At the rev-vdW-DF2 level, an ordered monolayer of the amine C4H11N (R-NH2 → RNH2*, R = butyl) on clean cobalt (0001) surface (3.81 molecules/nm², 1 per cell) shows a number of gauche dihedrals in the tail chains of 0 per cell, a mean number of surface anchoring bonds of 1 per molecule and an adsorbate nitrogen to surface cobalt bond length of 2.12 Å.
According to rev-vdW-DF2, an ordered monolayer of the carboxylic acid C9H18O2 (R-COOH → RCOO* + H*, R = octyl, H* on a surface anion) on bare α-Al2O3(0001) (3.41 molecules per nm², 2 per cell) has a number of gauche dihedrals in the tail chains of 0 per cell, a mean number of surface anchoring bonds of 1.5 per molecule and a bond length ⟨r(O_mol–Al_surf)⟩ of 1.84 Å.
According to rev-vdW-DF2, an ordered monolayer of the alkyne C12H5F17 (R-C≡CH → RCC* + ½ H2, R = 1H,1H,2H,2H-perfluorodecyl) on clean copper (111) surface (2.6 molecules/nm², 1 per cell) has a number of gauche dihedrals in the tail chains of 0 per cell, a mean number of surface anchoring bonds of 4 per molecule and a bond length ⟨r(C_mol–Cu_surf)⟩ of 2.11 Å.
According to rev-vdW-DF2, an ordered monolayer of the thiol C18H38S (R-SH → RS* + ½ H2, R = octadecyl) on clean molybdenum (110) surface (3.58 molecules/nm², 1 per cell) has a number of gauche dihedrals in the tail chains of 0 per cell, a mean number of surface anchoring bonds of 3 per molecule and a bond length ⟨r(S_mol–Mo_surf)⟩ of 2.47 Å.
At the rev-vdW-DF2 level, an ordered monolayer of the carboxylic acid C12H24O2 (R-COOH → RCOO* + H*, R = undecyl, H* on a surface anion) on bare monoclinic HfO2(-111) substrate (4.58 molecules/nm², 2 per cell) shows a number of gauche dihedrals in the tail chains of 0 per cell, a mean number of surface anchoring bonds of 1.5 per molecule and a bond length ⟨r(O_mol–Hf_surf)⟩ of 2.18 Å.
According to rev-vdW-DF2, an ordered monolayer of the phosphonic acid C12H27O3P (R-PO(OH)2 → RPO3H* + ½ H2, R = dodecyl) on bare Au(111) (3.92 molecules per nm², 2 per cell) (remark: without the herringbone reconstruction) has a number of gauche dihedrals in the tail chains of 0 per cell, a mean number of surface anchoring bonds of 2 per molecule and a bond length ⟨r(O_mol–Au_surf)⟩ of 2.30 Å.
According to rev-vdW-DF2, an ordered monolayer of the thiol C12H26S (R-SH → RS* + ½ H2, R = dodecyl) on clean iridium (111) surface (5.24 molecules/nm², 1 per cell) has a number of gauche dihedrals in the tail chains of 0 per cell, a mean number of surface anchoring bonds of 3 per molecule and a bond length ⟨r(S_mol–Ir_surf)⟩ of 2.54 Å.
At the rev-vdW-DF2 level, an ordered monolayer of the carboxylic acid C19H38O2 (R-COOH → RCOO* + ½ H2, R = octadecyl) on clean tantalum (110) surface (4.35 molecules/nm², 1 per cell) (remark: a carboxylate has bent over, and binds through its carbon too) shows a number of gauche dihedrals in the tail chains of 0 per cell, a mean number of surface anchoring bonds of 9 per molecule, a bond length ⟨r(O_mol–Ta_surf)⟩ of 2.32 Å and a bond length ⟨r(C_mol–Ta_surf)⟩ of 2.51 Å.
At the rev-vdW-DF2 level, an ordered monolayer of the carboxylic acid C7H5F9O2 (R-COOH → RCOO* + H*, R = 1H,1H,2H,2H-perfluorohexyl, H* on a surface anion) on clean Cu2O(111) (3.23 molecules/nm², 1 per cell) (remark: a non-stoichiometric surface may be more stable; protons moved, so the layer isn't quite the equation's product; includes a rearrangement of the surface) shows a number of gauche dihedrals in the tail chains of 0 per cell, a mean number of surface anchoring bonds of 1 per molecule and an adsorbate oxygen to surface copper bond length of 1.87 Å.
According to rev-vdW-DF2, an ordered monolayer of the carboxylic acid C5H10O2 (R-COOH → RCOO* + ½ H2, R = butyl) on clean silver (111) surface (5.56 molecules/nm², 2 per cell) has a number of gauche dihedrals in the tail chains of 0 per cell, a mean number of surface anchoring bonds of 2.5 per molecule and a bond length ⟨r(O_mol–Ag_surf)⟩ of 2.32 Å.
At the rev-vdW-DF2 level, an ordered monolayer of the phosphonic acid C4H11O3P (R-PO(OH)2 → RPO3* + H2, R = butyl) on bare Ru(0001) (3.17 molecules per nm², 1 per cell) shows a number of gauche dihedrals in the tail chains of 0 per cell, a mean number of surface anchoring bonds of 3 per molecule and a bond length ⟨r(O_mol–Ru_surf)⟩ of 2.05 Å.
According to rev-vdW-DF2, an ordered monolayer of the carboxylic acid C13H26O2 (R-COOH → RCOO* + ½ H2, R = dodecyl) on clean TiN(100) (3.74 molecules/nm², 1 per cell) has a number of gauche dihedrals in the tail chains of 0 per cell, a mean number of surface anchoring bonds of 2 per molecule and a bond length ⟨r(O_mol–Ti_surf)⟩ of 2.08 Å.
At the rev-vdW-DF2 level, an ordered monolayer of the thiol C4H10S (R-SH → RS* + H*, R = butyl, H* on a surface anion) on bare rutile SnO2(110) (2.33 molecules/nm², 1 per cell) (remark: sensitive to the slab's thickness) shows a number of gauche dihedrals in the tail chains of 0 per cell, a mean number of surface anchoring bonds of 1 per molecule and an adsorbate sulfur to surface tin bond length of 2.49 Å.
At the rev-vdW-DF2 level, an ordered monolayer of the sulfonic acid C8H18O3S (R-SO3H → RSO3* + H*, R = octyl, H* on a surface anion) on bare monoclinic ZrO2(-111) substrate (4.51 molecules/nm², 2 per cell) shows a number of gauche dihedrals in the tail chains of 0 per cell, a mean number of surface anchoring bonds of 1.5 per molecule and a bond length ⟨r(O_mol–Zr_surf)⟩ of 2.20 Å.
At the rev-vdW-DF2 level, an ordered monolayer of the amine C4H11N (R-NH2 → RNH2*, R = butyl) on bare monoclinic WO3(001) (1.84 molecules per nm², 1 per cell) shows a number of gauche dihedrals in the tail chains of 0 per cell, a mean number of surface anchoring bonds of 1 per molecule and an adsorbate nitrogen to surface tungsten bond length of 2.35 Å.
According to rev-vdW-DF2, an ordered monolayer of the phosphonic acid C11H25O3P (R-PO(OH)2 → RPO3H* + ½ H2, R = undecyl) on clean tungsten (110) surface (4.72 molecules/nm², 1 per cell) has a number of gauche dihedrals in the tail chains of 0 per cell, a mean number of surface anchoring bonds of 3 per molecule and a bond length ⟨r(O_mol–W_surf)⟩ of 2.26 Å.
According to rev-vdW-DF2, an ordered monolayer of the alkyne C20H38 (Ge-H* + R-C≡CH → Ge-CH=CHR*, R = octadecyl) on Ge(100)-(2×1), with one H on each dimer atom (3.13 molecules per nm², 1 per cell) has a number of gauche dihedrals in the tail chains of 0 per cell, a mean number of surface anchoring bonds of 1 per molecule and an adsorbate carbon to surface germanium bond length of 1.96 Å.
At the rev-vdW-DF2 level, an ordered monolayer of the alkene C20H40 (Si-H* + R-CH=CH2 → Si-CH2CH2R*, R = octadecyl) on Si(100)-(2×1), with one H on each dimer atom (3.38 molecules per nm², 2 per cell) shows a number of gauche dihedrals in the tail chains of 0 per cell, a mean number of surface anchoring bonds of 1 per molecule and a bond length ⟨r(C_mol–Si_surf)⟩ of 1.92 Å.
At the rev-vdW-DF2 level, an ordered monolayer of the alcohol C18H38O (R-OH → RO* + H*, R = octadecyl, H* on a surface anion) on TiO2(101) (anatase, clean surface) (2.58 molecules/nm², 1 per cell) (remark: protons moved, so the layer isn't quite the equation's product) shows a number of gauche dihedrals in the tail chains of 0 per cell, a mean number of surface anchoring bonds of 1 per molecule and an adsorbate oxygen to surface titanium bond length of 2.24 Å.
At the rev-vdW-DF2 level, an ordered monolayer of the aminosilane C16H37NSi (O-H* + R-SiMe2(NMe2) → O-SiMe2R* + HNMe2, R = dodecyl) on α-quartz SiO2(0001) with 9.7 geminal silanols per nm² (2.44 molecules per nm², 2 per cell) shows a number of gauche dihedrals in the tail chains of 1 per cell, a mean number of surface anchoring bonds of 1 per molecule and a bond length ⟨r(Si_mol–O_surf)⟩ of 1.69 Å.